When C15 ScAl2 (Fd-3m) (-0.75% uniaxial strain along [111]) is calculated with PET-OMAD-S (machine-learned potential), the strain energy per atom is 0.455 meV atom⁻¹ and the uniaxial stress (+ tensile, − compressive) is -1.084 GPa.

When MnS (No. 166) (+1.6% uniaxial strain along [0001], other dimensions held) is calculated with MACE-MPA-0 (machine-learned potential), the strain energy per atom is 1.181 meV atom⁻¹ and the uniaxial stress (+ tensile, − compressive) is 1.372 GPa.

We ran vdW-DF-C09 on Ti2WHfO8 (No. 6) (+1% biaxial strain in the (001) plane, other dimensions held) and found that its strain energy per atom is 3.747 meV atom⁻¹ and its mean in-plane stress σ∥ (positive = tensile) is 5.042 GPa.

When HfBa2Te4 (No. 139) (+2.4% biaxial strain in the (001) plane, other dimensions held) is calculated with PET-OMat-S (machine-learned potential), the strain energy per atom is 10.83 meV atom⁻¹ and the mean in-plane stress σ∥ (positive = tensile) is 1.768 GPa.

We ran LAK on RuScGe (No. 189) (-1.2% biaxial strain in the (0001) plane) (remark: doubtful) and found that its strain energy per atom is 4.303 meV atom⁻¹.

We ran MACE-MPA-0 (machine-learned potential) on Pt4GeSi3 (Pm) (+1% uniaxial strain along [010], other dimensions held) and found that its strain energy per atom is 1.088 meV atom⁻¹ and its uniaxial stress (+ tensile, − compressive) is 2.197 GPa.

We ran MEAM (force field) on Fe9Co7 (Pm-3m) (-0.8% uniaxial strain along [110]) and found that its strain energy per atom is 0.470 meV atom⁻¹ and its uniaxial stress (+ tensile, − compressive) is -1.593 GPa.

When Ru11Mo (Pmm2) (+3% uniaxial strain along [100], other dimensions held) is calculated with CHGNet 0.3.0 (machine-learned potential), the strain energy per atom is 13.78 meV atom⁻¹ and the uniaxial stress (+ tensile, − compressive) is 9.713 GPa.